Formula & Symmetry & Case & Method & Remark & top zone-centre optical mode [cm^-1] \\
\hline
Sc2NiSb & Amm2 & on the lattice of Sc2NiAs & PET-OMat-S (machine-learned potential) & without LO-TO splitting & 299 \\
B3GaN4 & P3m1 & - & DFT-r2SCAN & without LO-TO splitting & 1237 \\
Sr$_2$CuO$_3$ (distrontium copper trioxide) & #71 & - & DFT-r2SCAN & without LO-TO splitting & 523 \\
La$_2$CuAsS$_5$ & #46 & - & DFT-HSE06 & without LO-TO splitting & 396 \\
NiPt$_2$Au$_9$ & #12 & +3% biaxial strain in the (001) plane & PET-OMat-S (machine-learned potential) & without LO-TO splitting & 180 \\
InBN$_2$ & #122 & - & DFT-PBEsol & without LO-TO splitting & 822 \\
InAl$_2$AsP$_2$ & #156 & - & DFT-r2SCAN & without LO-TO splitting & 436 \\
herzenbergite (tin(II) sulfide) & - & -3% biaxial strain in the (001) plane & DFT-PBEsol & without LO-TO splitting & 283 \\
Rb$_2$LiIrBr$_6$ & #164 & - & DFT-PBEsol & without LO-TO splitting & 274 \\
WTi$_3$SSe$_7$ & #156 & on the lattice of WMo3SSe7 & rVV10 & without LO-TO splitting & 376 \\
HfTaNbC3 & Imm2 & -0.5% uniaxial strain along [100] & DFT-PBEsol & without LO-TO splitting & 652 \\
γ-TiCu & - & +1.5% shear strain between [100] and [001] & EAM (force field) & without LO-TO splitting & 270 \\